{"compound": "MoWTaS6", "space_group": "Cm", "method": "SevenNet-l3i5 (machine-learned potential)", "remark": "doubtful: it includes the strain energy of another functional's geometry", "formation energy [eV/atom]": -0.89}
{"compound": "LiSbSe2", "space_group": "P21/m", "method": "PW91", "formation energy [eV/atom]": -0.63}
{"compound": "ZnMgSe2", "space_group": "P63mc", "method": "PBE+D3(BJ)", "remark": "doubtful: it includes the strain energy of another functional's geometry", "formation energy [eV/atom]": -0.89}
{"compound": "HfSeTe", "space_group": "P3m1", "system": "sheet, 1 layer thick", "method": "DFT-PBE", "remark": "doubtful: it includes the strain energy of another functional's geometry", "formation energy [eV/atom]": -1.09}